Crystal	Space group	System	Functional	Computed highest occupied to lowest unoccupied eigenvalue gap [eV]
HgCoC4N4Se4	I-4	C-site B, 25% B	Hartree-Fock	9.226